| Crystal | Symmetry | System | Method | Remark | Result |
|---|---|---|---|---|---|
| TiN(100) (clean surface) | - | N atom (in C4H12NSi; bonded to H, C and Si, and to Ti of the surface) of the adsorbed product of the step SiH2(NHtBu)2 → SiH2(NHtBu)* + NHtBu*, at a coverage of 0.86/nm² | r²SCAN ΔSCF on r²SCAN+rVV10 geometries | not checked against measurements; the program warned about the relaxation's electronic state; the product may have lower forms | initial-state part of the N 1s shift (relative to N bonded to H, C and Si in gaseous SiH2(NHtBu)2, after adding the adsorbate-free surface's work function) 1.16 eV |
| near-interfacial In_i defect in an a-HfO2/a-InGaZn4O7 stack | - | 6.0 Å into the amorphous HfO2 from interface 1, bonded to 6 O at charge +3, bonded to 1 Hf + 3 O at charge +1, Fermi level at the VBM of amorphous InGaZn4O7, against tetragonal In | HISS | one site in one model; not converged with the cell's size; a hybrid's energy for a metal is a doubtful reference; not checked against measurements | E_form(q = +2) -4.93 eV |
| bare Pt(111) surface | - | reaction NH2* → NH* + H* (ligand's decomposition on a metal; following NH3 → NH2* + H), 1.07 nm² supercell | r²SCAN+rVV10 | its electronic state is in doubt | TS bond length of the N–H bond that is cleaved 1.42 Å; lower bound on the imaginary frequency of the transition state 1145 1/cm |
| Zn-substituted AlSb (F-43m, 3.12% Zn occupancy on the Al site, 5.4×10²⁰ cm⁻³) | - | periodically repeated neutral impurity, at the pure host's r2SCAN+rVV10 lattice constants, SOC not included | r2SCAN | the same calculation in HSE06 missed its lab check | computed doping-induced change in the separation of the host-like conduction and valence band edges -0.036 eV |
| amorphous SiOCN with 11% H (modelled as Si40O40N18C10H14) | - | reaction Si-O + CH3OH → Si-OCH3 + H-O of one molecule with one Si-O bond, at one 1.6 Å bond picked as typical, with the attacked Si bonded to 3 O and 1 C, and the leaving O to 2 Si at an angle of 120° to the bond | r²SCAN on r²SCAN+rVV10 geometries | not checked against measurements; the glass is a bond-switching model | energy of the pre-reaction complex relative to the gas-phase molecule and the bare glass -0.45 eV |
| quartz (silica) | P3221 | Li_i-C_O, global-minimum configuration found for each charge state | DD-r²SCAN | not checked against measurements | acceptor ionization energy (0/1-) 6.23 eV; linear pressure coefficient of ε(0/-1) − E_VBM 13 meV/GPa; d(EC − ET)/dp, 0/-1 level 116 meV/GPa |
| ZrF4* + SiCl3* → ZrF3* + SiCl3F* over Si-terminated ZrSi2(021), with the axes ordered c < a < b | - | - | RPBE//rev-vdW-DF2 | further bonds break past the saddle | activation energy relative to the separately adsorbed reactants 1.17 eV |
| chlorinated monoclinic HfO2(-111), with 9.2 Cl per nm² | - | ligand transfer Cl* + HI → I* + HCl, which hands I to a top Hf atom (originally bonded to 4 O and 3 Cl), 1.31 nm² cell | rev-vdW-DF2//r²SCAN+rVV10 | not checked against measurements; includes the strain of a crowded layer | adsorption energy before reaction (negative if bound) -0.24 eV; reaction energy from the separated reactants to the separated products, in the surface's lowest form found 0.27 eV |
| the aqueous conversion of [Cd(C2H7NO)(OH)(H2O)4]⁺ (octahedral, singlet, ligand bound by 1 amine N, protonated at alcohol O) to [Cd(C2H7NO)(OH)(H2O)]⁺ (tetrahedral, singlet, ligand bound by 1 alcohol OH and 1 amine N, protonated at coordinated alcohol O) | - | balanced by liquid water; ligand, in any protonation state: ethanolamine | r²SCAN-D4/SMD//B3LYP-D4 with no outer waters | not checked against measurements | ΔG° at 25 °C 3.3 kJ/mol |
| ferroelectric Pca2_1 ZrO2(001) film sandwiched between B-terminated TiB2(0001) electrodes under short-circuit conditions | - | single-domain slab with 8 cation planes, TiB2 in the AlB2 structure strained to fit it, atomically abrupt interfaces, polarization measured from the cubic fluorite structure | PBEsol on r²SCAN+rVV10 geometries | not checked against measurements | electric field across the film thickness (negative when opposing the polarisation) 3.6 MV/cm |
| alpha-alumina | - | V_O-Ga_Al, total magnetic moment 0 μB for q = +2 and 1 μB for q = +1, metastable configuration at q = +1 | r2SCAN | one charge is never the lowest (negative U); such values missed their lab check | structural relaxation energy of the q = +2 state from the atomic positions of the q = +1 state 1.47 eV; Huang–Rhys factor in charge state +2, starting from the geometry of charge state +1 25; effective phonon energy at charge +2, +2/+1 configuration coordinate 49 meV; structural relaxation energy of the q = +1 state from the atomic positions of the q = +2 state 1.50 eV; Huang–Rhys factor in charge state +1, starting from the geometry of charge state +2 26; effective phonon energy at charge +1, +2/+1 configuration coordinate 50 meV |
| bare W(110) | - | Ta atom (in C8H24N4Ta; bonded to 4 N, and to W of the surface) of the adsorbed product of the step Ta(NMe2)5 → Ta(NMe2)4* + NMe2*, coverage 0.88 per nm² | r²SCAN on r²SCAN+rVV10 geometries | the product may have lower forms | Bader atomic charge q(Ta) in the electronic ground state 1.95 e; net Bader charge of the core-ionized tantalum atom, core-hole charge included 1.43 e; core-hole-induced increase in the adsorbate's Bader electron count (overestimates CT) 1.23 |
| clean β-Mo2N-structure W2N(001), tetragonal phase | - | ordered monolayer of the carboxylic acid C5H10O2 (R-COOH → RCOO* + ½ H2, R = butyl) | r²SCAN+rVV10 on rev-vdW-DF2 geometries | this kind of calculation missed its lab check | packing density with the lower energy per molecule (3.64 vs. 5.46) 3.64 molecules/nm² |
| cleavage of the In–O bond of the indium silicate cluster model In(OH)2(H2O)-OSi(OH)3 by HF2⁻ in water | - | 3 additional explicit water molecules, 1 M etchant, pathway in which the metal first binds the incoming group | LC-ωPBE-D3(BJ)/SMD//B3LYP-D4 | this method missed its lab check; the change with temperature is unreliable; the metal has fewer neighbors than in many solids, so may react far more easily than its film; the metal may hold too few waters; ωB97M-V's barriers on metals are below measured ones; forms with a further bridge, which can be much lower, were left out | log10 of the per-bond transition state theory rate in s⁻¹ at 80 °C in 1 M etchant 7.7 |
| W substituting for Ti at the (131) twin boundary in C54 TiSi2 | - | 1.37 solute atoms per nm², with a the shortest axis and c the longest | LAK + Landauer transport | the same calculation in r2SCAN missed its lab check on pure metals' clean boundaries; the solute hardly binds there; the solute's site lies off the boundary plane; may not be converged | ΔRA relative to the clean boundary 0.26 fΩ m²; AR 2.17 fΩ m²; R̄ 57.7 %; areal Landauer conductance 0.2658 ×10¹⁵ S/m² |
| In-Zn-O in the amorphous phase (In:Zn at. ratio 2:1) | - | In atom (bonded to 5 O; to 6 O without the defect; 2.58 Å from the defect) at an O vacancy holding one H (charge +1; as H on metal; the missing O was bonded to 2 In and 2 Zn; nearest metals Zn at 2.2 Å, Zn at 2.3 Å, In at 2.3 Å, In at 2.6 Å and In at 3.0 Å) | r2SCAN | not checked against measurements; a learned potential made the glass; without the cell's charged background, about 0.2 eV higher per unit of positive charge; with the core hole its sign may differ | initial-state chemical shift of the In 1s binding energy from its mean in the defect-free film 0.00 eV; ΔEB(In 1s, initial state) with respect to the same site in the defect-free cell 0.17 eV |
| hexagonal boron nitride | - | Be_B-Al_B, at the measured lattice, charge -1, atom: Al with 4 N at 1.75 to 2.01 Å, part of the defect | r2SCAN | - | ground-state q_Bader(Al) 2.40 e |
| gaseous SnH2(PH3) | - | name: dihydrido(phosphine)tin | binary-encounter-Bethe (BEB) theory on G0W0 levels//ωB97X-D3(BJ) | not checked against measurements | Maxwell-averaged electron ionisation rate coefficient ⟨σv⟩ at Te = 2 eV 1e-15 m³/s; Maxwell-averaged electron ionisation rate coefficient ⟨σv⟩ at Te = 3 eV 5.8e-15 m³/s; Maxwell-averaged electron ionisation rate coefficient ⟨σv⟩ at Te = 5 eV 2.8e-14 m³/s; Maxwell-averaged electron ionisation rate coefficient ⟨σv⟩ at Te = 10 eV 1.1e-13 m³/s |
| cubic yttrium oxide | - | point defect Ge_Y, defect charge 0, S = 1/2, Y position (6 × O, d_avg = 2.28 Å), ~C3 point symmetry | r²SCAN on HSE06 geometries | this charge is never the stable one | integrated spin density summed over all Ge sites 0.46 electrons; integrated spin density summed over all O sites 0.50 electrons; integrated spin density summed over all Y sites 0.04 electrons |
| LiF(100) | - | ligand transfer F* + AlCl(CH3)2 → Cl* + AlF(CH3)2, which hands Cl to a top Li atom (originally bonded to 5 F), 1.18 nm² supercell | RPBE//r²SCAN+rVV10 | not checked against measurements | adsorption energy before reaction (negative if bound) -0.46 eV; ΔE (separated reactants → separated products) 0.24 eV |
| Si dangling bond (backed by three O) with added S near the interface of SiO2 on Si0.75Ge0.25(001) strained to Si | - | depth in a-SiO2 = 3.6 Å, relative to interface 2 | HISS | one site in one model; a lower structure may be missing; the same calculation in HSE06 missed its lab check | thermodynamic charge transition level ε(0/-1) referenced to the Si0.75Ge0.25 valence band maximum 0.29 eV |
| bare GaN(10-10) | - | etch step CCl4(g) → CCl3 (on 2 Ga) + Cl (on 1 Ga), where the CCl3 is held only through its Cl, with no bond from its C to the surface (CCl4 breaking its C-Cl bond), 0.99 nm² cell | HSE06-D3(BJ)//r²SCAN+rVV10 | not checked against measurements; a far lower form of the product probably exists; a structure isn't fully relaxed; the path was followed in a higher electronic state | reverse barrier 0.71 eV |
| Pt(CH2CHCH2)2 + GeH4 → PtH(CH2CHCH2) + GeH3CH2CHCH2 (gas-phase ligand exchange) | - | - | r²SCAN-D4//ωB97X-D3(BJ) | not checked against measurements | enthalpy change of the reaction at 298 K 123.4 kJ/mol |
| cleavage by aqueous HF of the Zr–N bond in a ZrF3-NH2 cluster modeling the oxidized surface of zirconium nitride | - | 3 additional explicit water molecules, 1 M etchant, pathway in which the metal first binds the incoming group | PBE0-D3(BJ)/SMD//B3LYP-D4 | this method missed its lab check; the change with temperature is unreliable; the metal has fewer neighbors than in many solids, so may react far more easily than its film; the metal may hold too few waters; ωB97M-V's barriers on metals are below measured ones | log10 of the per-bond transition state theory rate in s⁻¹ at 80 °C in 1 M etchant 6.0 |
| Al-substituted ZnSe (F-43m, 3.12% Al occupancy on the Zn site, 6.9×10²⁰ cm⁻³) | - | periodic neutral impurities, r2SCAN lattice of the undoped host, spin-orbit coupling neglected | TASK on r²SCAN geometries | not checked against measurements | computed energy gap of the pure host crystal 2.813 eV |
| transition state of the gas-phase abstraction Pt(CH3)2(cod) + O → Pt(cyclo[CH2CH2CHCHCH2CHCHCH])(CH3)2 + OH | - | triplet path; cod: 1,5-cyclooctadiene | ωB97X-D3(BJ) | - | absolute frequency of the imaginary mode 1893 1/cm; length of the additional Pt-O bond between the two reactants 2.20 Å; Mayer bond order (MBO) of the additional Pt–O bond linking the reactants 0.62; Hirshfeld partial charge summed over the first reactant's atoms 0.32 e; total spin population on the atoms of the first reactant 1.11 |
| single Zr atom adsorbed at the B step edge (triangular microfacet) of Pd(111) | - | - | transition-state theory on PBEsol | the same calculation in r2SCAN+rVV10 missed its lab check on barriers; the adatom is metastable, as it's lower once it enters or rearranges the surface; the program warned about an electronic state | rate constant k(25 °C) per path for terrace hops 3e+10 s⁻¹; rate constant k(100 °C) per path for terrace hops 7.6e+10 s⁻¹ |
| the gas-phase protolysis Al(CH3)2Cl + CH3C(O)OH → Al(CH3C(O)O)(CH3)2 + HCl | - | - | ωB97X-D3(BJ) | - | ΔS_rxn at 298 K and 1 bar -43.7 J/(mol K); zero-point energy correction to the reaction enthalpy -10.2 kJ/mol |
| reactant complex (RC) for the ligand-exchange reaction MoCl5 + In(CH3)3 → Mo(CH3)Cl4 + In(CH3)2Cl in the gas phase | - | multiplicity = 2 | PW6B95-D3(BJ)//ωB97X-D3(BJ) | not checked against measurements | 298 K enthalpy referenced to the isolated reactants -30.6 kJ/mol |
| diffusion of the pair of substitutional P and a vacancy on Si sites along the (011) twin boundary in MnP-type NiSi | - | - | r2SCAN | not checked against measurements | segregation energy of the defect from the NiSi lattice interior (negative = trapped at the boundary) -0.28 eV |
| Cl on an interfacial Si site (coincidence interface, Si-terminated CoSi2(111) / Ru(0001)) | - | substitutional Si site, distance to interface 2.5 Å, area per solute atom 0.86 nm², surface unit cell ratio 7:13, rotation angle 5.2°, Ru strain 2% and 2% | r2SCAN | not checked against measurements; an idealized interface, with no sites tried inside the Ru | bulk-to-segregation-site energy difference for the solute, substitutional in bulk CoSi2 as reference (negative = exothermic segregation) -0.09 eV |
| amorphous In-Zn oxide (In:Zn = 1:2) | - | Zn atom (neighbours O at 1.93, 1.96, 1.97 and 2.05 Å; nearest metal Zn at 3.08 Å; 2.43 Å from the defect) at interstitial H (charge +1; as a hydroxyl; nearest metals Zn at 2.4 Å, Zn at 2.5 Å, Zn at 2.6 Å, Zn at 2.7 Å and In at 2.7 Å) | r2SCAN | such values missed their lab check; a learned potential made the glass | ⁶⁷Zn C_Q 14.7 MHz; quadrupole asymmetry parameter η 0.36 |